Mo (Im-3m, No. 229), substitutional Br impurity by LAK + defect scattering theory => Δρ0/c in the dilute limit 10.1 μΩ cm per at.%
gaseous Ni(O2CH), name: (formato)nickel by r²SCAN-D4//ωB97X-D3(BJ) (remark: not checked against measurements) => vertical IP 8.26 eV, adiabatic IP 8.12 eV
amorphous InGaZnO4, O atom (bonded to 1 In, 1 Ga and 2 Zn; 3.45 Å from the defect) at an O vacancy (charge 0; the missing O was bonded to 1 In, 1 Ga and 2 Zn; nearest metals Zn at 1.5 Å, Ga at 2.0 Å, Zn at 2.3 Å, In at 2.9 Å and Ga at 3.3 Å) by HSE06 on r²SCAN geometries (remark: such values missed their lab check; a learned potential made the glass) => ¹⁷O NMR quadrupolar coupling parameter C_Q -1.42 MHz
bare (111)-oriented copper surface, ordered monolayer of the carboxylic acid C3H6O2 (R-COOH → RCOO* + ½ H2, R = ethyl), 3.64 molecules per nm², 1 per cell by optB88-vdW on rev-vdW-DF2 geometries (remark: this kind of calculation missed its lab check; such changes were mostly too negative; noisy by about 0.05 eV) => change in work function after coating (Δφ) -0.95 eV
gas-phase reaction Al(OtBu)3 + NH3 → Al(NH2)(OtBu)2 + tBuOH by transition-state theory on ωB97M(2)//PBE0-D3(BJ) (remark: not checked against measurements; the saddle lies below the separated products; the reactants first form a complex; the barrier from the reactants' complex may be much higher) => decadic logarithm of the rate per molecule (s⁻¹) at T = 200 °C with 100 Pa of the co-reactant 3.8, decadic logarithm of the rate per molecule (s⁻¹) at T = 300 °C with 100 Pa of the co-reactant 4.8, decadic logarithm of the rate per molecule (s⁻¹) at T = 400 °C with 100 Pa of the co-reactant 4.5
SiH₃I(ads) → SiH₂I(ads) + H(ads) on Si-terminated Mo₃Si(110) by rev-vdW-DF2 (remark: it probably has a faster way to split) => silicon-hydrogen distance in the activated complex (bond being broken) 2.28 Å, transition-state imaginary-mode wavenumber with immobile slab atoms, sign dropped 493 cm-1, net adsorbate charge at the transition state from Bader analysis -0.54 e, ZPE(TS) − ZPE(reactant state) -0.06 eV
isolated neutral Cu–Ag atom pair, lowest electronic state found, relative to the separate atoms by scalar-relativistic Hartree-Fock (remark: not checked against measurements) => two-body interaction energy at 1.3 Å separation 39.82 eV, two-body interaction energy at 1.4 Å separation 25.73 eV, two-body interaction energy at 1.5 Å separation 16.47 eV, two-body interaction energy at 1.6 Å separation 10.42 eV, two-body interaction energy at 1.8 Å separation 3.966 eV, two-body interaction energy at 2 Å separation 1.261 eV
isolated neutral N–Mg atom pair, lowest electronic state found, classical scattering by the repulsive part of the potential, Mg striking N at rest, by laboratory energy by scalar-relativistic r²SCAN (remark: not checked against measurements) => nuclear stopping cross section per target atom at a projectile energy of 274 eV 221 eV Å², nuclear stopping cross section per target atom at a projectile energy of 821 eV 334 eV Å², nuclear stopping cross section per target atom at a projectile energy of 2735 eV 473 eV Å², nuclear stopping cross section per target atom at a projectile energy of 8206 eV 513 eV Å²
freestanding rutile-type TiO₂ (P42/mnm) nanosheet with (101) faces and a thickness of 6 cation layers, 2×1 cell, with 1 H2O taken up on each face per 50 Å² cell by r²SCAN on r²SCAN+rVV10 geometries (remark: not checked against measurements; these methods wrongly put other TiO2 phases below rutile) => energy with respect to bulk rutile (P42/mnm) and gas-phase H₂O at 0 K 201.4 meV per cation
diamond cubic Si (Fd-3m), interstitial Nb, net spin 3 μB at charge +2 and 2 μB at charge +1 by DFT (r2SCAN) (remark: from an extrapolated curve; such barriers missed their lab check, and real ones can be far lower) => classical electron capture barrier at charge +2 from the configuration coordinate diagram 1.60 eV
tBuNH2 adsorbed on Ir(111), with a quarter layer of O in fcc hollows (2×2), coverage 0.98 per nm², intact by r²SCAN+rVV10 => q_ads (Bader, net) 0.26 e, adsorption-induced work function change -1.24 eV
In-Ga-Zn oxide (amorphous, 3:1:2 metal atomic ratio), Zn atom (bonded to 4 O; 3.08 Å from the defect) at an O vacancy holding two H (charge +2; as one H on metal and a hydroxyl; the missing O was bonded to 1 In, 1 Ga and 2 Zn; nearest metals Zn at 1.7 Å, Ga at 2.0 Å, Zn at 2.1 Å, In at 3.0 Å and Ga at 3.4 Å) by DFT (r2SCAN) (remark: such values missed their lab check; a learned potential made the glass; includes a lasting rearrangement of the glass) => ⁶⁷Zn quadrupole coupling C_Q (eQV_zz/h) 24.9 MHz, electric-field-gradient (EFG) asymmetry η 0.52
the reaction cyclo[CCH2CH2CHCHCH2CH2CH]* + O* → cyclo[CCH2CH2CHCHCHCH2CH]* + OH* on Rh(211) by r²SCAN+rVV10//rev-vdW-DF2 (remark: not checked against measurements; the slab's lower magnetic state isn't used) => reaction energy relative to isolated adsorbed species, without coadsorbate interactions -0.46 eV
NiAl (Pm-3m, No. 221), dissolved Ru, rich limits set by the pure elements or spontaneous vacancies, ignoring other compounds by RPBE on r²SCAN geometries (remark: the same calculation in r2SCAN missed its lab check; this route is in doubt) => activation energy for Al-vacancy-mediated diffusion at equilibrium under Ni-rich conditions, referenced to the most stable site 3.14 eV, equilibrium activation energy for diffusion by the Al vacancy mechanism, relative to its most stable site (Al-rich limit) 6.26 eV
decomposition of chemisorbed or physisorbed CH₃NC to surface-bound CH₂NC and H on Al/Co-terminated CoAl(110) by optB88-vdW//rev-vdW-DF2 (remark: not checked against measurements) => reaction energy relative to isolated adsorbed species, without coadsorbate interactions 0.17 eV
sapphire (Al₂O₃), missing Al atom, charge 0, spin 3/2, about C3 symmetry, nucleus: O with 3 Al at 1.76 to 1.86 Å, 2.81 Å from the atom with the most spin, mean of 3 alike by hybrid DFT (HSE06) (remark: the ground state is unsure) => ¹⁷O Fermi contact term -1.18 MHz, oxygen-17 anisotropic hyperfine constant b, defined by A∥ = a + 2b -1.73 MHz, e²qQ/h for ¹⁷O 2.66 MHz, EFG asymmetry (Vxx − Vyy)/Vzz 0.66, ∫(ρ↑ − ρ↓) dV over the atom's Voronoi cell 0.028 electrons, site-projected net spin of s character (PAW sphere) 0.001 electrons
an intermediate of the gas-phase reaction Hf(N(CH3)2)3Cp + cyclo[OSiH2OSiH2] → Hf(OSiH2OSiH2N(CH3)2)(N(CH3)2)2Cp, singlet, with both the old and the new bonds; second reactant: a molecular model of a siloxane ring of two Si; surface modeled: silica by ωB97X-D3(BJ) => Hf-N internuclear distance for the bond broken in going from reactants to products 2.29 Å, Hf-N Mayer bond order (bond broken by the reaction) 0.48, Si-O internuclear distance for the bond broken in going from reactants to products 1.80 Å, Si-O Mayer bond order (bond broken by the reaction) 0.72, hafnium–oxygen distance for the bond that the reaction forms 2.23 Å, Mayer bond order (MBO) of the Hf–O bond created during the reaction 0.34
Cl⁻ formation from gas-phase C₂Cl₄⁻ by neutral loss of CCl₂CCl, parent molecule: tetrachloroethylene by ωB97M-V//ωB97X-D3(BJ) (remark: not checked against measurements) => fragmentation energy at 0 K 0.84 eV
a Si dangling bond (backed by three C) near the interface of Al2O3 on 4H-SiC(0001), 0.9 Å into the 4H-SiC from interface 1, the Si face, (0001), of 4H-SiC against Al2O3, total charge 0, reaction: Si• + H2 → Si-H + H by HISS (remark: one path at one site in one model; the end was held apart, and is no minimum; a doubtful saddle; no saddle lies above both ends; the same calculation in HSE06 missed its lab check) => backward barrier 0.00 eV
zinc- and titanium-codoped wurtzite AlN, with 16.7% and 16.7% of cation sites occupied, respectively, (0001) film at 0% biaxial strain, one quasi-random Al32Zn8Ti8N48 cell, single domain by r²SCAN+rVV10 (remark: this method missed its lab check) => effective d33 of a film clamped by its substrate, along the film normal 5.42 pm/V
organosilicate glass (SiCOH) with CH3/Si = 1 (Si₂₂C₂₂O₃₃H₆₆ model), reaction Si-O + H2 → Si-H + H-O of one molecule with one Si-O bond, at one 1.64 Å bond picked for a low transition state, with the attacked Si bonded to 2 O and 2 C, and the leaving O to 2 Si at an angle of 137° to the bond, at the transition state by r²SCAN+rVV10 (remark: the glass is a bond-switching model) => partial charge of the attacked silicon from Bader analysis 2.95 e, Bader charge of the leaving oxygen -1.56 e, partial charge (Bader) on the attacking H of the molecule -0.62 e, Bader charge of the transferred hydrogen 0.60 e
the aqueous cleavage of the Si-Ge bond of SiH(OH)2-GeH3 (a cluster model of SiGe) by OH⁻, 3 further explicit waters, etchant at 1 mol/L, associative path by ωB97M-V/SMD//B3LYP-D4 (remark: this method missed its lab check; in ωB97M-V/SMD it lies below a neighboring minimum, so is no barrier from that side) => G_rel(TS2) at 25 °C (Si–Ge bond rupture, isolated reactants = 0) 0.6 kJ/mol
a-InGaO (In:Ga = 1:1), O atom (bonded to 1 In and 2 Ga; 3.21 Å from the defect) at an O vacancy holding one H (charge +1; as H on metal; the missing O was bonded to 3 In; nearest metals In at 2.0 Å, In at 2.1 Å, In at 2.5 Å, Ga at 3.2 Å and In at 3.5 Å) by DFT (r2SCAN) (remark: such values missed their lab check; a learned potential made the glass) => ¹⁷O NMR quadrupolar coupling parameter C_Q 6.57 MHz, electric-field-gradient (EFG) asymmetry η 0.41
a-InZnO (In:Zn = 1:2), O atom (bonded to 2 In and 2 Zn; 2.68 Å from the defect) at interstitial H (charge -1; as H on metal; nearest metals Zn at 1.6 Å, Zn at 1.8 Å, Zn at 2.3 Å, Zn at 3.1 Å and In at 3.3 Å) by DFT (r2SCAN) (remark: such values missed their lab check; a learned potential made the glass; usually not the lowest form at this charge; includes a lasting rearrangement of the glass) => ¹⁷O NMR quadrupolar coupling parameter C_Q 3.00 MHz, electric-field-gradient (EFG) asymmetry η 0.51